First-principles data

MgSiPAs, slab model of the (010) surface, ~8 Å slab cut parallel to {110} of the tetragonal parent structure, with Bi occupying the outermost As sites; DFT-LDA; computed minimum vertical band gap 0.773 eV
ordered BiSbSe1.5Te1.5 [P2/m]; HSE06+D3; computed minimum vertical band gap 0.328 eV
CoPt4Pd [P4/mmm]; PET-OMat-S (machine-learned potential); volume 14.8 Å³ per atom
CsCl-type DyCd; r2SCAN meta-GGA; volume 26.7 Å³ per atom
Al2O3 [C2/c], (0 1 0) slab, film thickness 11.5 Å; HSEsol; computed minimum vertical band gap 5.280 eV; vs measured: bulk Al2O3 (α, R-3c): band gap 8.8 eV (300 K)
Hf5Si3 [P63/mcm], Pb substituting for Si, 1 in 12; r²SCAN-L (remark: doubtful: it includes the strain energy of another functional's geometry); energy of substitution 2.33 eV
UCuPO [P4/nmm], (1 0 0) slab, film thickness 5.6 Å; rVV10; net magnetization 0.51 Bohr magnetons per atom
Ag2CdSiTe4 [I-42m], (100) surface, 15.7 Å film; HSE06 hybrid DFT; computed minimum vertical band gap 1.489 eV